DFT results

Within transition-state theory on r2SCAN+rVV10 with PBEsol's prefactor, an isolated Fe adatom at the B-type step (triangular microfacet) on Ti(0001) (remark: this method missed its lab check on barriers; the adatom is metastable, as it's lower once it enters or rearranges the surface; functionals disagree on its spin; the prefactor is assumed, and may be tenfold off) is found to have a rate per path of hopping along the step's foot (25 °C) of 1.5e+10 s⁻¹ and a rate per path of hopping along the step's foot (100 °C) of 4.3e+10 s⁻¹.
an isolated Au adatom at the B-type step (triangular microfacet) on Rh(111) was studied in transition-state theory on RPBE with PBEsol's prefactor (remark: the same calculation in r2SCAN+rVV10 missed its lab check on barriers), where its rate per path of hopping along the step's foot (25 °C) equals 100000 s⁻¹, its rate per path of hopping along the step's foot (100 °C) equals 2.9e+06 s⁻¹, its rate per path of hopping along the step's foot (250 °C) equals 1.3e+08 s⁻¹ and its rate per path of hopping along the step's foot (400 °C) equals 1.1e+09 s⁻¹.
Within transition-state theory on r2SCAN+rVV10 with PBEsol's prefactor, a single Hf adatom at a close-packed step of V(110) (remark: this method missed its lab check on barriers; the program warned about an electronic state) is found to have a rate per path of hopping along the step's foot (25 °C) of 190000 s⁻¹, a rate per path of hopping along the step's foot (100 °C) of 4.7e+06 s⁻¹, a rate per path of hopping along the step's foot (250 °C) of 1.8e+08 s⁻¹ and a rate per path of hopping along the step's foot (400 °C) of 1.4e+09 s⁻¹.
a single Ni adatom at a B step (with a triangular microfacet) of Cu(111) was studied in transition-state theory on RPBE with r2SCAN+rVV10's prefactor (remark: the same calculation in r2SCAN+rVV10 missed its lab check on barriers), where its rate per path of hopping along the step's foot (25 °C) equals 6.6e+06 s⁻¹, its rate per path of hopping along the step's foot (100 °C) equals 8.9e+07 s⁻¹, its rate per path of hopping along the step's foot (250 °C) equals 1.7e+09 s⁻¹ and its rate per path of hopping along the step's foot (400 °C) equals 8.7e+09 s⁻¹.